Simulation summary

BaMnSb2 (space group I4/mmm), (100) in-plane biaxial strain of -1.2%; LDA; magnetization M 0.0 μ_B/atom
LaIn2Sn (space group P4/mmm), fixed LaSnPb2 cell; PET-MAD-S 1.6 (machine-learned potential); compression modulus 32 GPa